DFT results

| Formula | Space group | System | Functional | Remark | Result |
|---|---|---|---|---|---|
| Ru | P63/mmc | Mn-O pair (Mn on Ru's site and interstitial O), 96-site supercell, 1.77 Å apart, sharing no host neighbours, O beside 3 Ru | r²SCAN | not checked against measurements; the functionals find different magnetic states | binding energy of the complex (positive if association is favoured) 0.908 eV |
| one adsorbed Pt atom on an Nb(100) substrate | - | - | transition-state theory on RPBE with r²SCAN+rVV10's prefactor | the same calculation in r2SCAN+rVV10 missed its lab check on barriers; the prefactor is assumed, and may be tenfold off | Γ_ex per path for adatom exchange with a surface atom at 25 °C 1.4e-11 s⁻¹; Γ_ex per path for adatom exchange with a surface atom at 100 °C 6.1e-07 s⁻¹; Γ_ex per path for adatom exchange with a surface atom at 250 °C 0.12 s⁻¹; Γ_ex per path for adatom exchange with a surface atom at 400 °C 110 s⁻¹ |
| aqueous conversion of [Co(C2H8N2)3]²⁺ (octahedral, quartet, ligand bound by 6 amine N) to [Co(C2H8N2)3]²⁺ (octahedral, doublet, ligand bound by 6 amine N) | - | ligand, in any protonation state: ethylenediamine | LC-ωPBE-D3(BJ)/SMD//B3LYP-D4 with no outer waters | not checked against measurements | ΔG° at 25 °C 20.5 kJ mol⁻¹ |
| β-Si3N4(0001) covered with NH2 (6.0 nm⁻²) and NH (6.0 nm⁻²) | - | gain peak (mostly the symmetric C-H stretch of CH3 bonded to C) in the infrared difference spectrum (after less before, reacting groups only, field normal to the surface, 20 cm-1 line width) of the step Ru(dmbd)(CO)3 → Ru(dmbd)(CO)2* + CO (dmbd = 2,3-dimethylbutadiene), cell area 1.5 nm² | r²SCAN+rVV10 | such values missed their lab check in r2SCAN+rVV10; the product may have lower forms | ω_harm 3004 cm⁻¹ |